{"compound": "RbVI6", "space_group": "C2/m", "method": "WC", "net magnetic moment μ [μB per atom]": 0.11}
{"compound": "Sc3Ti2GaCo6", "space_group": "Immm", "method": "DFT (PBEsol)", "net magnetic moment μ [μB per atom]": 0.15}
{"compound": "L10-ordered IrMn", "system": "applied [110]–[001] shear of +3.6%", "method": "rSCAN", "net magnetic moment μ [μB per atom]": 0.00}
{"compound": "CrMn2Ga", "space_group": "Fm-3m", "system": "+2.4% equibiaxial strain in (001), other strain components zero", "method": "BLYP", "net magnetic moment μ [μB per atom]": 0.93}
{"compound": "Fe2SnPb", "space_group": "Imm2", "method": "BEEF-vdW", "net magnetic moment μ [μB per atom]": 1.13}
{"compound": "monostrontium ruthenate", "space_group": "I4/mcm", "system": "+1% equibiaxial strain in (110), other strain components zero", "measured": "unstrained SrRuO3 (Pnma): saturation moment per atom = 0.32 μB", "method": "DFT-LDA", "net magnetic moment μ [μB per atom]": 0.28}
{"compound": "CrNi5", "space_group": "Cmmm", "method": "optB88-vdW", "net magnetic moment μ [μB per atom]": 0.30}
{"compound": "GdTeCl", "space_group": "P4/nmm", "method": "PBEsol+SOC", "net magnetic moment μ [μB per atom]": 2.31}
{"compound": "CoCu3", "space_group": "R-3m", "method": "DFT (PBEsol)", "net magnetic moment μ [μB per atom]": 0.38}
{"compound": "VCuPd2", "space_group": "I-4m2", "method": "vdW-DF-cx", "net magnetic moment μ [μB per atom]": 0.30}
{"compound": "VCrO2", "space_group": "R-3m", "system": "cell parameters taken from VMoO2", "method": "r2SCAN meta-GGA", "net magnetic moment μ [μB per atom]": 1.22}
{"compound": "Co8Al3C", "space_group": "P422", "system": "cell parameters taken from W8Al3C", "method": "rSCAN", "net magnetic moment μ [μB per atom]": 1.10}
{"compound": "RuAlCl6", "space_group": "R-3m", "system": "+2% uniaxial strain along [0001], other dimensions held", "method": "rVV10", "remark": "not the ground state", "net magnetic moment μ [μB per atom]": 0.00}
{"compound": "Ba2IrZnO6", "space_group": "Fm-3m", "system": "-2% biaxial strain in the (001) plane", "method": "HSE06 hybrid DFT", "remark": "not the ground state", "net magnetic moment μ [μB per atom]": 0.30}
{"compound": "Ca2Rh3", "space_group": "Immm", "method": "DFT (PBEsol)", "net magnetic moment μ [μB per atom]": 0.15}
{"compound": "SbCrF6", "space_group": "R-3", "method": "HSE06 hybrid DFT", "remark": "doubtful: it relaxed to a cell whose proportions differ from the given one's by over 8%", "net magnetic moment μ [μB per atom]": 0.38}
{"compound": "Ni5Si", "space_group": "C2/m", "method": "DFT (PBEsol)", "net magnetic moment μ [μB per atom]": 0.06}
{"compound": "Cu3Au-type MnPd3", "method": "r2SCAN meta-GGA", "net magnetic moment μ [μB per atom]": 1.23}
{"compound": "Li2MoBr6", "space_group": "R-3", "method": "TM", "net magnetic moment μ [μB per atom]": 0.22}
{"compound": "Zn2MnI6", "space_group": "P-31m", "method": "HSE06 hybrid DFT", "net magnetic moment μ [μB per atom]": 0.56}
{"compound": "Ni2CuGa", "space_group": "P4/mmm", "system": "on the lattice of Pt2CuGa", "method": "r2SCAN+rVV10", "net magnetic moment μ [μB per atom]": 0.00}
{"compound": "NiY2GeO6", "space_group": "R-3", "method": "PBEsol+U", "net magnetic moment μ [μB per atom]": 0.20}
{"compound": "Co2PtNiAl2", "space_group": "P4mm", "method": "r2SCAN meta-GGA", "net magnetic moment μ [μB per atom]": 0.26}
{"compound": "CuScBiCrO6", "space_group": "Cm", "method": "LDA+U", "net magnetic moment μ [μB per atom]": 0.30}
{"compound": "dimanganese arsenide", "space_group": "P4/nmm", "system": "uniaxial [100] strain of +1%", "method": "DFT-LDA", "net magnetic moment μ [μB per atom]": 1.78}
{"compound": "Ni6SiGa", "space_group": "P4/mmm", "method": "HISS", "net magnetic moment μ [μB per atom]": 0.38}
{"compound": "Sr2LaFe3O9", "space_group": "P-3m1", "method": "r2SCAN+rVV10", "net magnetic moment μ [μB per atom]": 0.80}
{"compound": "CrAu5", "space_group": "Cmmm", "system": "on the lattice of WAu5", "method": "DFT (PBEsol)", "net magnetic moment μ [μB per atom]": 0.68}
{"compound": "CrW3Sb8", "space_group": "P422", "method": "PBEsol+SOC", "remark": "not the ground state", "net magnetic moment μ [μB per atom]": 0.22}
{"compound": "Mn2NiPt9", "space_group": "P-3m1", "system": "+0.8% biaxial strain parallel to (0001)", "method": "WC", "net magnetic moment μ [μB per atom]": 0.78}
{"compound": "NaTbO2", "space_group": "I4_1/amd", "system": "+1% equibiaxial strain in (001), other strain components zero", "method": "HISS", "net magnetic moment μ [μB per atom]": 1.50}
{"compound": "MgTi2Cu3", "space_group": "P4/mmm", "method": "r2SCAN+D3(BJ)", "net magnetic moment μ [μB per atom]": 0.28}